{"compound": "sulfur adatom on tungsten (110)", "method": "transition-state theory on PBEsol with r2SCAN+rVV10's prefactor", "remark": "the same calculation in r2SCAN+rVV10 missed its lab check on barriers", "hopping rate per path in the easiest direction at 25 °C [s⁻¹]": 2.7, "hopping rate per path in the easiest direction at 100 °C [s⁻¹]": 620, "hopping rate per path in the easiest direction at 250 °C [s⁻¹]": 310000, "hopping rate per path in the easiest direction at 400 °C [s⁻¹]": 9.7e+06}
{"compound": "amorphous GaZnO_x (Ga/Zn = 1/5)", "system": "O atom (neighbours Ga at 1.84 Å (which has 4 O), Zn at 1.90 Å (4 O), Zn at 1.96 Å (4 O); 3.99 Å from the defect) at an O vacancy holding two H (charge 0; as two H on metals; the missing O was bonded to 4 Zn; nearest metals Zn at 1.6 Å, Zn at 2.1 Å, Zn at 2.1 Å, Zn at 2.7 Å and Zn at 3.5 Å)", "method": "DFT-r2SCAN", "remark": "such values missed their lab check; a learned potential made the glass; includes a lasting rearrangement of the glass", "¹⁷O quadrupole coupling C_Q (eQV_zz/h) [MHz]": 4.38, "electric-field-gradient (EFG) asymmetry η": 0.49}
{"compound": "hydroxylated h-La2O3(0001) with 10.0 OH/nm²", "system": "reaction O-Zr(NEtMe)3* + H2O → O-Zr(NEtMe)2(OH)* + HNEtMe (co-reactant's ligand exchange; following O-H* + Zr(NEtMe)4 → O-Zr(NEtMe)3* + HNEtMe; the grafted Zr is bonded to one O and one OH of the surface), 1.20 nm² cell", "method": "RPBE//r2SCAN+rVV10", "remark": "r2SCAN+rVV10 missed its lab check on barriers; a higher saddle may lie on the way; the barrier may be largely the molecule's release from another site; the saddle covers only a later part of the step", "ΔE‡ (from the adsorbed state) [eV]": 0.50, "ETS − E(separated reactants) [eV]": 0.25, "effective energy barrier including the desorption step (largest climb from any state to any later state) [eV]": 0.50}
{"compound": "amorphous Si2N2O", "system": "reaction Si-O + H2S → Si-SH + H-O of one molecule with one Si-O bond, at one 1.63 Å bond picked for a low transition state, with the attacked Si bonded to 3 O and 1 N, and the leaving O to 2 Si at an angle of 122° to the bond", "method": "r2SCAN+rVV10", "remark": "a learned potential made the glass; the attacked bond doesn't fully break", "zero-point correction to ETS, with the free gas and the empty glass as reference [eV]": 0.00, "zero-point energy correction to the reaction energy (relative to the free gas and the empty glass) [eV]": 0.16}
{"compound": "4H-carborundum", "space_group": "#186", "system": "complex formed by a silicon-on-carbon antisite defect and a vanadium substitutional on silicon, in its lowest form at each charge", "method": "DFT-r2SCAN", "remark": "not checked against measurements", "(+1/0) thermodynamic transition level above the valence band edge [eV]": 1.21, "pressure dependence of the (+1/0) level above EV, d(ET − EV)/dP [meV/GPa]": 10, "linear pressure coefficient of E_CBM − ε(+1/0) [meV/GPa]": -7}
{"compound": "zinc-blende GaP", "space_group": "F-43m", "system": "N on P's site next to O on P's site, charge 0, spin 1/2, about Cs symmetry, nucleus: P with 4 Ga at 2.35 to 2.43 Å, 2.43 Å from the atom with the most spin, mean of 2 alike", "method": "DFT-HSE06", "Voronoi spin population of the atom [electrons]": 0.070, "PAW-sphere s spin population of the atom [electrons]": 0.007, "Np↑ − Np↓ in the atom's PAW sphere [electrons]": 0.030, "d-orbital spin population in the atom's PAW sphere [electrons]": 0.003}
{"compound": "Ga dangling bond (backed by two As and one O) with added O near the interface of Al2O3 on cation-terminated In0.5Ga0.5As(001)", "system": "0.4 Å into the In0.5Ga0.5As from interface 1, the upper cation-terminated (001) face of In0.5Ga0.5As against Al2O3", "method": "DFT-HSE06", "remark": "one site in one model; one charge is only metastable; a lower structure may be missing; the passivant also bonds to other atoms; this method missed its lab check", "energy of the +1/0 transition level relative to the valence-band edge of In0.5Ga0.5As [eV]": 1.06}
{"compound": "amorphous In-Ga oxide (In:Ga = 1:2)", "system": "Ga atom (bonded to 5 O at 1.84 to 2.00 Å), defect-free, quenched sample 5", "method": "LAK on r2SCAN geometries", "remark": "such values missed their lab check; a learned potential made the glass", "C_Q (e²qQ/h) of ⁷¹Ga [MHz]": -15.7}
{"compound": "gaseous Co(CF3)(CO)4⁺", "system": "doublet, cation of: tetracarbonyl(trifluoromethyl)cobalt", "method": "ωB97X-D3(BJ)", "shortest Co–C bond length (central atom to ligand) [angstrom]": 1.940, "maximum centre-to-ligand Co–C distance [angstrom]": 1.994, "θ_min(C–Co–C) [degrees]": 86, "maximum C-Co-C angle [degrees]": 175}
{"compound": "Ti(0001) (clean surface)", "system": "ordered monolayer of the thiol C10H5F17S (R-SH → RS* + ½ H2, R = 1H,1H,2H,2H-perfluorodecyl), 3.37 molecules per nm², 1 per cell", "method": "optB88-vdW on rev-vdW-DF2 geometries", "remark": "not checked against measurements; r2SCAN+rVV10's magnetism here may be an artefact; without spin, though the layer may be magnetic", "energy of reaction per attached molecule starting from the unfunctionalised substrate and the gas (negative if downhill) [eV]": -3.83}
{"compound": "InGaZnO4 (R3m) with I on 6.25% of the O sites (3.1×10²¹ cm⁻³)", "system": "crystal with Ga and Zn in separate layers, periodic array of neutral dopants, site beside 1 Ga and 3 Zn, at the undoped r2SCAN lattice, no spin-orbit coupling", "method": "DFT-r2SCAN", "remark": "not checked against measurements; the structure may be peculiar to so small a cell; its carriers are neither clearly free nor bound; the valence band edge is ill-defined", "I p level centre in the valence band, measured from the valence-band maximum [eV]": -0.11, "bottom of the I p level in the valence band (above the valence band edge) [eV]": -0.49, "top of the I p level in the valence band above the valence band edge [eV]": 0.09, "filling of the I p level in the valence band [%]": 100, "share on I of the I p level in the valence band [%]": 30}
{"compound": "hydroxylated (101) surface of α-cristobalite SiO2, 4.9 OH nm⁻², all single silanols", "system": "reaction O-Mn(EtCp)* + NH3 → O-Mn(NH2)* + EtCpH (co-reactant's ligand exchange; following O-H* + Mn(EtCp)2 → O-Mn(EtCp)* + EtCpH; the grafted Mn is bonded to one O and one OH of the surface), 1.63 nm² cell", "method": "transition-state theory on HSE06-D3(BJ)//r2SCAN+rVV10", "remark": "r2SCAN+rVV10 missed its lab check on barriers; a lower path may exist", "log10 of the rate constant in s⁻¹ from the adsorbed state at 400 °C": 2.8}
{"compound": "theta-tantalum(III) nitride", "system": "He_i center, in the lowest form on its migration path", "method": "DFT-PBEsol", "remark": "not checked against measurements", "defect relaxation volume [Å^3]": 4.5}
{"compound": "reaction CuCl* + H* → Cu* + HCl* on Al-terminated θ-CuAl2(001) precovered with 19.2 H per nm²", "system": "1.46 nm² cell", "method": "r2SCAN+rVV10//rev-vdW-DF2", "remark": "the same calculation in rev-vdW-DF2 missed its lab check on clean surfaces' barriers; the surface itself rearranges; the layer rearranges into a higher form than its reference, and a lower one may exist", "activation barrier with respect to the separately adsorbed reactants [eV]": 2.44, "Ea,rev (from separately adsorbed products) [eV]": 1.03}
{"compound": "alpha-germanium", "system": "Y_Ge center, at the measured lattice, charge 0, spin 1/2, about C3v symmetry, nucleus: Ge with 4 Ge at 2.46 to 2.52 Å, 2.52 Å from the atom with the most spin, mean of 3 alike", "method": "PBEsol on HSE06 geometries", "remark": "this charge is never the stable one; probably depends on the cell's size; sensitive to the k-mesh", "Voronoi spin population of the atom [electrons]": 0.027}
{"compound": "clean AlN(10-10)", "system": "reaction PH3(g) → PH2* + H* (dissociative adsorption; PH2 goes to the Al atom and H to the N atom) at two top atoms that face each other across a trough (bare Al and bare N), 1.23 nm² cell", "method": "r2SCAN+rVV10", "remark": "its k-points omit Γ, so the gap may be too wide", "E_HOMO (slab, vs. vacuum, before reaction) [eV]": -5.83, "E_LUMO of the slab vs. vacuum (before the step) [eV]": -2.42}